First-principles data

Task: estimate the DFT-r2SCAN result for YSc$_2$In$_2$N$_5$ (space group Imm2).
Answer: lattice constant a 3.285 Å, lattice constant b 4.681 Å, lattice constant c 16.34 Å, density 6.323 g/cm³, mean distance to the nearest neighbour 2.286 Å and shortest distance between two atoms 2.262 Å

Task: estimate the DFT-PBEsol result for SnPb$_3$F$_8$ (space group Pm$\bar{3}$m).
Answer: density 7.333 g/cm³, mean distance to the nearest neighbour 2.525 Å, lattice constant a 5.868 Å, mean distance from Pb to its 8 nearest neighbours 2.549 Å and mean distance from Sn to its 8 nearest neighbours 2.517 Å

Q: What does DFT-r2SCAN give for the BaMgC$_2$O$_6$(11$\bar{2}$0) surface (space group R$\bar{3}$m) (d$_{slab}$ = 10.2 Å)?
A: The electron affinity is 2.39 eV.

Q: What does DFT (LDA) give for the marcasite-type nickel diantimonide(100) surface (d$_{slab}$ = 7.8 Å)?
A: The density of states within about 0.2 eV of the Fermi level is 0.599 states/eV per atom.

Q: What does DFT-PBEsol give for the (110) surface of AlAs (aluminium arsenide) (d$_{slab}$ = 4.0 Å)?
A: The calculated smallest direct gap is 2.063 eV.
When bulk AlAs (cubic, F-43m) is measured, the smallest direct gap is 2.95 eV.

Task: estimate the DFT-PBE result for the (100) surface of Ga3PAs2 (space group Imm2) (5.9 Å film) (remark: doubtful: it includes the strain energy of another functional's geometry).
Answer: surface energy 0.65 J/m²

Q: What does PBE+D3(BJ) give for ZrSeTe (space group P3m1)?
A: The volume is 26.5 Å³ per atom.

Q: What does PBE+D3(BJ) give for a two-dimensional structure of Sb$_2$S$_3$ (diantimony trisulfide) (space group R$\bar{3}$m) (1L)?
A: The calculated smallest direct gap is 1.014 eV.
As measured, bulk Sb2S3 (Pnma) has a smallest direct gap of 1.72 eV (single crystal, optical absorption).

Q: What does PBE+D3(BJ) give for a two-dimensional structure of SnSSe (space group P$\bar{3}$m1) (1L) (remark: doubtful)?
A: The ionization potential is 6.28 eV.

Task: estimate the DFT-PBEsol result for the YAl$_2$N$_3$(110) surface (space group Cmc2$_1$) (d$_{slab}$ = 10.0 Å).
Answer: surface energy 1.76 J/m²

Q: What does PET-MAD-S 1.6+D3(BJ) (machine-learned potential) give for Sr$_3$P$_4$ (space group Fdd2)?
A: The formation energy is -1.17 eV per atom.

Q: What does DFT-PBEsol give for the ScAlN$_2$(11$\bar{2}$0) surface (space group P3m1) (d$_{slab}$ = 6.7 Å)?
A: The ionization potential is 4.45 eV.

Q: What does DFT-PBEsol give for the In$_4$AlAs$_2$Sb$_3$(11$\bar{2}$0) surface (space group R3m) (d$_{slab}$ = 6.8 Å)?
A: The electron affinity is 4.56 eV.

Q: What does PBE0@PBE give for the tetragonal zirconium(IV) oxide(100) surface (d$_{slab}$ = 5.4 Å)?
A: The electron affinity is 1.13 eV.
Experiment gives ZrO2 (phase not stated) an electron affinity of 2.4 eV.

Task: estimate the DFT-PBE result for β-W-type Nb$_3$In.
Answer: density 8.700 g/cm³, mean distance to the nearest neighbour 2.736 Å, lattice constant a 5.316 Å and mean distance from In to its 12 nearest neighbours 2.972 Å
When it is measured, a = 5.3 Å (A15).

Q: What does DFT-PBE give for the CsRbI$_2$(11$\bar{2}$0) surface (space group R$\bar{3}$m) (d$_{slab}$ = 10.8 Å)?
A: The surface energy is 0.14 J/m².